DFT results

| crystal | symmetry | method | result |
|---|---|---|---|
| tetragonal Ni$_{5}$SnZn$_{2}$ | I4/mmm, #139 | r2SCAN | ε″ (interband, 0.5 eV) 46; ε″ (interband, 0.75 eV) 37; ε″ (interband, 1 eV) 38; ε″ (interband, 1.25 eV) 39; ε″ (interband, 1.5 eV) 27; ε″ (interband, 2 eV) 13 |
| orthorhombic K$_{2}$NaNpO$_{5}$ | Immm, #71 | r²SCAN+SOC | r2SCAN E$_{g}$ w/ SOC 0.90 eV |